## Co3Pd5 (P4/mmm), +3% biaxial strain in the (001) plane
PBEsol results
a-axis lattice constant: 2.745 Å
lattice parameter c: 14.26 Å
D$_{calc}$: 10.95 g cm⁻³
average nearest-neighbor distance: 2.573 Å
shortest Pd–neighbor distance in the first coordination shell: 2.560 Å
first-shell Pd bond distance (max.): 2.796 Å

## Ga$_{7}$As$_{6}$Sb (R3m, No. 160), +2% biaxial strain in the (0001) plane
r2SCAN results
a-axis lattice constant: 4.137 Å
lattice parameter c: 68.99 Å
D$_{calc}$: 5.160 g cm⁻³
average nearest-neighbor distance: 2.470 Å
shortest As–neighbor distance in the first coordination shell: 2.449 Å
first-shell As bond distance (max.): 2.511 Å